GGA-PBEsol run on orthorhombic AlInGa₂P₃As (Imm2, orthorhombic) finished: ρ = 4.222 g/cm³, ⟨dNN⟩ = 2.395 Å, unit cell dimension a = 7.917 Å, b-axis lattice constant = 7.930 Å, c lattice constant = 11.25 Å
SevenNet-0 (machine-learned potential) run on Sr2NbSnO6 (P4/mmm) (remark: without LO-TO splitting) finished: maximum zone-center phonon frequency (no LO-TO splitting) = 617 cm-1
GGA-PBEsol run on hexagonal Zr₃Co₃Ge₂Si (P-6, hexagonal) finished: formation energy = -0.77 eV per atom
HSE run on MgZnW2O8 (P2), +1% biaxial strain in the (001) plane finished: computed band gap = 4.31 eV
GGA-PBE run on monoclinic Hf₃CN₂ (C2/m, monoclinic), C2/m ordering, 44% unlike pairs finished: mean atomic volume = 12.0 Å³/atom
GGA-PBE run on tetragonal Al₂NAs (P-4m2, tetragonal) finished: ρ = 3.717 g/cm³, ⟨dNN⟩ = 2.099 Å, unit cell dimension a = 3.537 Å, c lattice constant = 5.102 Å, mean Al-site bond distance (CN = 2) = 1.999 Å
PET-MAD-S 1.6 (machine-learned potential) run on rhombohedral HfZrCN (R3m, rhombohedral) finished: mean atomic volume = 12.4 Å³/atom
rev-vdW-DF2 run on tetragonal SrCu₂Sb₂ (P4/nmm, tetragonal), +0.5% equibiaxial strain in (001) finished: electronic density of states near the Fermi level (within about 0.2 eV) = 0.325 states/eV per atom, strain energy Es = 0.376 meV per atom, mean in-plane stress (negative in compression) = 0.406 GPa
HSE06@PBE run on monoclinic MgCd₂ZnO₄ (Pm, monoclinic), uniaxial strain ∥ [001]: +2% finished: computed minimum direct band gap = 2.005 eV
HSE06@PBE run on monoclinic In₃AlN₄ (Pm, monoclinic), +1.5% equibiaxial strain in (001) finished: computed minimum direct band gap = 1.289 eV
HSE06@PBE run on tetragonal CsAgO (I4/mmm, tetragonal) finished: computed band gap = 2.96 eV
GGA-PBEsol run on monoclinic SnCrO₅ (Pm, monoclinic) finished: computed band gap = 0.48 eV